Calculated properties

r2SCAN+rVV10 on rev-vdW-DF2 geometries run on bare Al(111) surface, ordered monolayer of the phosphonic acid C6H6F9O3P (R-PO(OH)2 → RPO3H* + ½ H2, R = 1H,1H,2H,2H-perfluorohexyl), packing density 2.42 molecules/nm², 1 per supercell (remark: not checked against measurements) finished: bare-substrate work function = 4.16 eV